Compound; Space group; Theory; Result; observed
Pt6Ga2Al7; No. 148; LDA; volume 16 Å³/atom; -
Y6PtI10; P-1; HSE06; calculated band gap 1.1 eV; -
PrZn2; P6/mmm; PBE; "density 6.70 g/cm³; energy above competing phases 17 meV/atom; states at Fermi level 1.25 per eV per atom"; -
Na2FeO4; No. 63; r2SCANh; energy of formation -1.4 eV/atom; Na2FeO4 (phase not stated): formation enthalpy = -251 kcal/mol
LiFeSi; No. 11; r²SCAN; "density 3.71 g/cm³; energy above competing phases 129 meV/atom; cohesive energy 3.77 eV/atom; states at Fermi level 0.43 per eV per atom"; -
CsWOF5; Imm2; HSE06; calculated band gap 6.1 eV; -
LuIr(BO3)2; No. 148; HSE06; calculated least direct gap 4.11 eV; -
YbAuZn; No. 194; PBE; energy of formation -0.6 eV/atom; -